Computed values

formula  theory  result
junction between La₀.₅Y₀.₅LuO₃ and Sr₀.₅Pb₀.₅ZrO₃ on Ba₀.₅Pb₀.₅ZrO₃(001)  a dielectric-dependent hybrid+SOC  hole barrier from the first layer into the second -0.345 eV; theoretical first layer's gap 6.351 eV; theoretical second layer's gap 4.426 eV
orthorhombic GeAsSe(001) on a β-TeO₃(011̄2) substrate  r2SCAN+rVV10 with HSE06 band edges  valence offset (film less substrate) 2.04 eV; conduction offset (film less substrate) 1.17 eV